DFT results

Sr2Nb2SiO7 (Pmc21) by DFT-r2SCAN → V/N 13.6 Å^3/atom
GeSi35C36 (P3m1) by DD-r2SCANH with spin-orbit coupling → DD-r²SCANH Eg(min. direct) − Eg(fundamental) 2.12 eV
FeIr4 (I4/m) by DFT-r2SCAN → net magnetization 0.00 μB per atom
Li23Zr12N23 (P1) by DFT-HSE06 → calculated energy gap 1.44 eV
(11-23)-oriented η-MgZn2 surface by DFT-r2SCAN → γ_surf 1.03 J/m²
Rb3Al2AsSe3 (Pnma) by r2SCAN+rVV10 → net magnetization 0.00 μB per atom
KNaCuNbOTe3 (P21/c) by DFT-r2SCAN → incompressibility 13 GPa
FeAs3 (C2/c) by DFT-r2SCAN → largest atom-resolved magnetic moment 0.50 Bohr magnetons, saturation magnetisation μ_0M_s 0.00 T, ferromagnetic stabilization energy relative to the lowest competing magnetic order -3 meV per magnetic atom
Li6SrHf2Zr2N8 (R-3m), neutral N vacancy, N-rich by DFT-r2SCAN → formation energy E_f 3.76 eV
(211)-oriented Ag20Bi3RuF32 surface (I-4) by DFT-r2SCAN (remark: perhaps lowered by a distortion) → γ_surf 0.45 J/m²
Li9Mo13O24 (C2/m) by r2SCAN+U → ρ 5.64 g/cc, decomposition energy (negative if stable) 42 meV atom⁻¹
In2Al5N4 (R3m) by DFT-r2SCAN → heat of formation -1.06 eV atom⁻¹
Cu5SbSiS7 (P1) by DFT-r2SCAN → net magnetization 0.00 μB per atom
ZnGeO3 (C2/c) by HSEsol → calculated energy gap 3.92 eV
(1-22)-oriented MnFe4Ga surface (P-1) by DFT-r2SCAN → γ_surf 2.03 J/m²
YBi3O6 (P2/c) by r2SCAN+U → incompressibility 64 GPa